Simulation summary

| crystal | symmetry | theory | result |
|---|---|---|---|
| Zr2V3Ni | R-3m | r2SCAN | absolute value of the nuclear quadrupole coupling constant of vanadium 3.09 MHz; highest zero-field quadrupole resonance frequency of the V nuclei 0.662 MHz; principal EFG component V_zz at the Ni site -1.30 ×10²¹ V/m²; (V_xx − V_yy)/V_zz at the Ni site 0.04; absolute value of the nuclear quadrupole coupling constant of nickel 5.09 MHz; highest zero-field quadrupole resonance frequency of the Ni nuclei 2.55 MHz |
| C28H28N4O2S2 | P-1 | r2SCAN+rVV10 | absolute value of the nuclear quadrupole coupling constant of sulfur 34.2 MHz; highest zero-field quadrupole resonance frequency of the S nuclei 18.7 MHz |
| Ba2IrGa2 | R-3m | r2SCAN+rVV10 | absolute value of the nuclear quadrupole coupling constant of gallium 39.4 MHz; highest zero-field quadrupole resonance frequency of the Ga nuclei 19.7 MHz |
| Mo2Ga2Al7 | C2/m | r2SCAN | absolute value of the nuclear quadrupole coupling constant of gallium 37.9 MHz; highest zero-field quadrupole resonance frequency of the Ga nuclei 19.0 MHz |
| SrCaCuZn | R3m | r2SCAN+rVV10 | absolute value of the nuclear quadrupole coupling constant of calcium 0.435 MHz; highest zero-field quadrupole resonance frequency of the Ca nuclei 0.093 MHz; principal EFG component V_zz at the Cu site 3.59 ×10²¹ V/m²; (V_xx − V_yy)/V_zz at the Cu site 0.00; absolute value of the nuclear quadrupole coupling constant of copper 19.1 MHz; highest zero-field quadrupole resonance frequency of the Cu nuclei 9.54 MHz |
| ZrCrMn | Imma | r2SCAN | absolute value of the nuclear quadrupole coupling constant of chromium 5.73 MHz; highest zero-field quadrupole resonance frequency of the Cr nuclei 2.87 MHz; principal EFG component V_zz at the Mn site -1.38 ×10²¹ V/m²; (V_xx − V_yy)/V_zz at the Mn site 0.89; absolute value of the nuclear quadrupole coupling constant of manganese 11.0 MHz; highest zero-field quadrupole resonance frequency of the Mn nuclei 2.97 MHz |
| pyrite-type GeN2 | Pa-3 | r2SCAN | absolute value of the nuclear quadrupole coupling constant of nitrogen 4.16 MHz; highest zero-field quadrupole resonance frequency of the N nuclei 3.12 MHz |
| Hg3GeS2F6 | P-3m1 | r2SCAN+rVV10 | absolute value of the nuclear quadrupole coupling constant of sulfur 11.8 MHz; highest zero-field quadrupole resonance frequency of the S nuclei 5.90 MHz; principal EFG component V_zz at the F site 13.2 ×10²¹ V/m²; (V_xx − V_yy)/V_zz at the F site 0.21 |
| Ti2Ni2CuAl5 | P4/mbm | r2SCAN | absolute value of the nuclear quadrupole coupling constant of nickel 10.7 MHz; highest zero-field quadrupole resonance frequency of the Ni nuclei 5.67 MHz; principal EFG component V_zz at the Cu site -0.36 ×10²¹ V/m²; (V_xx − V_yy)/V_zz at the Cu site 0.00; absolute value of the nuclear quadrupole coupling constant of copper 1.90 MHz; highest zero-field quadrupole resonance frequency of the Cu nuclei 0.952 MHz |
| MnNi2P | Pnma | r2SCAN | absolute value of the nuclear quadrupole coupling constant of nickel 14.3 MHz; highest zero-field quadrupole resonance frequency of the Ni nuclei 7.27 MHz; principal EFG component V_zz at the P site 1.46 ×10²¹ V/m²; (V_xx − V_yy)/V_zz at the P site 0.56 |
| BaMgPdAg | R3m | r2SCAN | absolute value of the nuclear quadrupole coupling constant of magnesium 12.1 MHz; highest zero-field quadrupole resonance frequency of the Mg nuclei 3.63 MHz; principal EFG component V_zz at the Pd site 5.41 ×10²¹ V/m²; (V_xx − V_yy)/V_zz at the Pd site 0.00; absolute value of the nuclear quadrupole coupling constant of palladium 86.3 MHz; highest zero-field quadrupole resonance frequency of the Pd nuclei 25.9 MHz |
| MoCr4Ir | F-43m | r2SCAN | absolute value of the nuclear quadrupole coupling constant of chromium 7.52 MHz; highest zero-field quadrupole resonance frequency of the Cr nuclei 3.76 MHz |
| Bi2MgPdO6 | P2_1/c | r2SCAN | absolute value of the nuclear quadrupole coupling constant of magnesium 3.28 MHz; highest zero-field quadrupole resonance frequency of the Mg nuclei 0.869 MHz |
| Zr2CuN | Cmcm | r2SCAN | absolute value of the nuclear quadrupole coupling constant of nitrogen 0.477 MHz; highest zero-field quadrupole resonance frequency of the N nuclei 0.418 MHz |
| SrY3In4 | P4/mmm | r2SCAN | absolute value of the nuclear quadrupole coupling constant of indium 18.3 MHz; highest zero-field quadrupole resonance frequency of the In nuclei 2.85 MHz |
| Pd6InAs | P4/mmm | r2SCAN | absolute value of the nuclear quadrupole coupling constant of arsenic 6.91 MHz; highest zero-field quadrupole resonance frequency of the As nuclei 3.45 MHz |